Simulation summary

Formula	Method	Remark	Thermochemical threshold E_th(0 K) [eV]
gas-phase dissociative electron attachment e⁻ + SeH(tBu) → Se(tBu)⁻ + H	r2SCAN-D4//ωB97X-D3(BJ)	not checked against measurements	1.32